Calculated properties

Q: What does DFT (r2SCAN) give for Ni2Sn3 (P63/mmc)?
A: The mean Bader charge (Ni) is -0.48 e and the mean Bader charge (Sn) is 0.32 e.

Q: What does DFT (r2SCAN) give for GaH2PuRu (Cmcm)?
A: The mean Bader charge (Pu) is 1.48 e, the mean Bader charge (Ru) is -0.38 e, the mean Bader charge (Ga) is -0.12 e and the mean Bader charge (H) is -0.49 e.

Task: estimate the r2SCAN+U result for Ca2NbO6V (P-1).
Answer: mean Bader charge (Ca) 1.61 e, mean Bader charge (Nb) 2.82 e, mean Bader charge (V) 1.99 e and mean Bader charge (O) -1.34 e

Q: What does DFT (r2SCAN) give for Al7SnSr2 (P-4m2)?
A: The mean Bader charge (Sr) is 1.37 e, the mean Bader charge (Al) is -0.20 e and the mean Bader charge (Sn) is -1.34 e.

Task: estimate the DFT (r2SCAN) result for Hf2Nb2Ru (I4/mmm).
Answer: mean Bader charge (Hf) 1.16 e, mean Bader charge (Nb) -0.29 e and mean Bader charge (Ru) -1.74 e

Task: estimate the DFT (r2SCAN) result for BaCuMnS3 (Cmcm).
Answer: mean Bader charge (Ba) 1.47 e, mean Bader charge (Cu) 0.52 e, mean Bader charge (Mn) 1.33 e and mean Bader charge (S) -1.11 e

Q: What does r2SCAN+rVV10 give for CaIrSr3 (C2/c)?
A: The mean Bader charge (Sr) is 0.77 e, the mean Bader charge (Ca) is 0.62 e and the mean Bader charge (Ir) is -2.94 e.

Q: What does DFT (r2SCAN) give for BaO3Zr (R-3)?
A: The mean Bader charge (Ba) is 1.58 e, the mean Bader charge (Zr) is 2.61 e and the mean Bader charge (O) is -1.40 e.

Task: estimate the r2SCAN+rVV10 result for Ba2OI2 (Ibam).
Answer: mean Bader charge (Ba) 1.50 e, mean Bader charge (O) -1.43 e and mean Bader charge (I) -0.79 e

Task: estimate the r2SCAN+rVV10 result for C6H12N2O8S3Zn (P21).
Answer: mean Bader charge (N) -0.78 e, mean Bader charge (H) 0.46 e, mean Bader charge (Zn) 1.44 e, mean Bader charge (C) 0.63 e, mean Bader charge (O) -1.26 e and mean Bader charge (S) 0.28 e

Task: estimate the r2SCAN+U result for MnO6RuZn (P42nm).
Answer: mean Bader charge (Zn) 1.47 e, mean Bader charge (Mn) 2.04 e, mean Bader charge (Ru) 2.25 e and mean Bader charge (O) -0.96 e

Q: What does r2SCAN+U give for CCsNpO5 (P63/mmc)?
A: The mean Bader charge (Cs) is 0.91 e, the mean Bader charge (Np) is 2.65 e, the mean Bader charge (C) is 2.35 e and the mean Bader charge (O) is -1.18 e.

Q: What does DFT (r2SCAN) give for Au3Ba6Ir (P21/c)?
A: The mean Bader charge (Ba) is 1.07 e, the mean Bader charge (Ir) is -1.99 e and the mean Bader charge (Au) is -1.47 e.

Task: estimate the DFT (r2SCAN) result for CaRhSn (P4/nmm).
Answer: mean Bader charge (Ca) 1.36 e, mean Bader charge (Rh) -0.90 e and mean Bader charge (Sn) -0.46 e

Task: estimate the r2SCAN+rVV10 result for Ce2InRb3Se6 (C2/m).
Answer: mean Bader charge (Rb) 0.79 e, mean Bader charge (Ce) 1.82 e, mean Bader charge (In) 1.27 e and mean Bader charge (Se) -1.21 e

Task: estimate the r2SCAN+rVV10 result for O11Se2Ta2 (R-3m).
Answer: mean Bader charge (Ta) 3.12 e, mean Bader charge (Se) 3.11 e and mean Bader charge (O) -1.13 e

Task: estimate the DFT (r2SCAN) result for BiC2NiSc4 (P-6m2).
Answer: mean Bader charge (Sc) 1.64 e, mean Bader charge (Ni) -1.20 e, mean Bader charge (C) -2.23 e and mean Bader charge (Bi) -0.90 e

Q: What does DFT (r2SCAN) give for Nb8RhTa2 (C2/m)?
A: The mean Bader charge (Ta) is -0.13 e, the mean Bader charge (Nb) is 0.21 e and the mean Bader charge (Rh) is -1.44 e.

Q: What does r2SCAN+U give for HfMnO12S3 (R3c)?
A: The mean Bader charge (Mn) is 1.69 e, the mean Bader charge (Hf) is 2.86 e, the mean Bader charge (S) is 4.15 e and the mean Bader charge (O) is -1.42 e.

Task: estimate the DFT (r2SCAN) result for AuIr3La2Si4 (P-4m2).
Answer: mean Bader charge (La) 1.61 e, mean Bader charge (Ir) -1.70 e, mean Bader charge (Au) -0.89 e and mean Bader charge (Si) 0.69 e

Task: estimate the DFT (r2SCAN) result for S8Sc6Y (Fm-3m).
Answer: mean Bader charge (Y) 1.85 e, mean Bader charge (Sc) 1.69 e and mean Bader charge (S) -1.50 e

Task: estimate the r2SCAN+rVV10 result for GeMgS3 (P21/c).
Answer: mean Bader charge (Mg) 1.69 e, mean Bader charge (Ge) 1.43 e and mean Bader charge (S) -1.04 e

Q: What does DFT (r2SCAN) give for AgNiTi (I4mm)?
A: The mean Bader charge (Ti) is 1.43 e, the mean Bader charge (Ni) is -0.76 e and the mean Bader charge (Ag) is -0.66 e.

Task: estimate the r2SCAN+U+rVV10 result for FeMn5O12 (C2/m).
Answer: mean Bader charge (Mn) 1.99 e, mean Bader charge (Fe) 1.82 e and mean Bader charge (O) -0.98 e

Q: What does DFT (r2SCAN) give for LaSc5Zn6 (Immm)?
A: The mean Bader charge (La) is 1.02 e, the mean Bader charge (Sc) is 1.43 e and the mean Bader charge (Zn) is -1.36 e.

Task: estimate the DFT (r2SCAN) result for GaPt3Si4Sr2 (P-4m2).
Answer: mean Bader charge (Sr) 1.38 e, mean Bader charge (Pt) -1.66 e, mean Bader charge (Ga) 0.15 e and mean Bader charge (Si) 0.52 e

Q: What does r2SCAN+rVV10 give for Ba2CaSe3 (P-3m1)?
A: The mean Bader charge (Ba) is 1.42 e, the mean Bader charge (Ca) is 1.52 e and the mean Bader charge (Se) is -1.46 e.

Task: estimate the r2SCAN+rVV10 result for RaSe2Te (Pm).
Answer: mean Bader charge (Ra) 1.52 e, mean Bader charge (Te) 0.22 e and mean Bader charge (Se) -0.87 e

Task: estimate the DFT (r2SCAN) result for CeGa2 (P6/mmm).
Answer: mean Bader charge (Ce) 1.43 e and mean Bader charge (Ga) -0.72 e

Task: estimate the r2SCAN+rVV10 result for BaCuLaTe3 (P21/m).
Answer: mean Bader charge (Ba) 1.41 e, mean Bader charge (La) 1.73 e, mean Bader charge (Cu) 0.18 e and mean Bader charge (Te) -1.11 e

Task: estimate the DFT (r2SCAN) result for Ba2CuAu6Bi (C2/m).
Answer: mean Bader charge (Ba) 1.41 e, mean Bader charge (Cu) 0.24 e, mean Bader charge (Au) -0.51 e and mean Bader charge (Bi) 0.00 e

Q: What does r2SCAN+rVV10 give for PTe3Zr3 (P21/m)?
A: The mean Bader charge (Zr) is 1.64 e, the mean Bader charge (P) is -2.00 e and the mean Bader charge (Te) is -0.98 e.